Computed values

At the PBEsol level, fluorite-type CoSi₂ (Fm3̄m) shows a density of states within about 0.4 eV of the Fermi energy of 0.363 states/eV per atom.
According to LDA, HfSe₈Ta₂Zr (P2/m) has a density of states within about 0.4 eV of the Fermi energy of 0.412 states/eV per atom.